Compound; Case; Theory; Remark; Bader charge on the adsorbate (net, positive for electron loss) [e]; Vacuum energy level shift on adsorption [eV]
InMe3 adsorbed on amorphous Si3N4 with 4.3 F and 4.3 NH per nm²; not dissociated, surface concentration 0.86E14 cm-2; r2SCAN+rVV10; "one small patch, and a learned potential made the glass; the surface is metastable, as it has a lower form"; -0.03; 0.29